{"compound": "substitutional N at the O site in low-density amorphous InGaZnO4 (ρ = 5.24 g/cm³)", "system": "at the oxygen site bound to zinc at 2.02 and 2.04 Å and to indium at 2.22 and 2.23 Å prior to defect formation", "method": "r2SCAN meta-GGA", "remark": "a learned potential made the glass; not checked against measurements, and a related check on crystals missed; a single hole may be bound too weakly; one site in one model; includes a lasting rearrangement of the glass", "effective electron–electron correlation energy U [eV]": -0.12}